DFT results

According to PBE+MBD-FI, Zr(SCN)2S (P-1) (scheme: MBD-FI, parts: layers) has a PBE+MBD-FI volume per atom of 22.30 Å^3/atom and an energy of exfoliation from PBE with the MBD-FI many-body dispersion correction of 9.1 meV Å⁻².